DFT results

Crystal; Space group; Case; Functional; Remark; Result
Co4PdAl5; P4/mmm; (1 1 0) surface, film 4.0 angstroms in thickness; HSE06; -; WF 4.66 eV
YAu2Ga2; P4/nmm; -; PET-MAD-S 1.6 (machine-learned potential); -; "stiffness matrix element C44 37.01 GPa; Hill-averaged Poisson ratio 0.370; polycrystalline longitudinal sound velocity 3.714 km s⁻¹; transverse wave speed cT in a polycrystalline solid 1.688 km s⁻¹; elastic-constant Debye temperature TD 210.5 K"
MgVI4; -; neutral Vac_I (next to 1 Mg and 2 V) in a sheet, 36 atoms per supercell, pure elements as reference; HSE06; -; E_f 3.34 eV
inverse Heusler Fe2CoGe; -; -; LDA; -; "mean density of states in a window of roughly ±0.4 eV centred on EF 0.811 states/eV per atom; degree of spin polarisation around EF -17.84 %; maximum local spin moment 2.534 μB"
AuSe6Br2; P-1; Te substituting for Br, 1 in 6; LDA; -; mean density of states in a window of roughly ±0.4 eV centred on EF 0.310 states/eV per atom
Al2V2O7; C2/c; (0 0 1) surface, film 4.8 angstroms in thickness; PBEsol+DMFT; -; "largest paramagnetic-state d-shell local moment at long times 0.995 μB; maximum instantaneous local moment of a d shell 1.569 μB"
ZrNbNiP; P21/m; (010) surface, 5.3 Å film; PBEsol; -; mean density of states in a window of roughly ±0.2 eV centred on EF 1.028 states/eV per atom
MnSbSe2Br; Pnma; (0 0 1) surface, film 12.7 angstroms in thickness; HISS; not the ground state; total magnetic moment per atom 1.00 μB/atom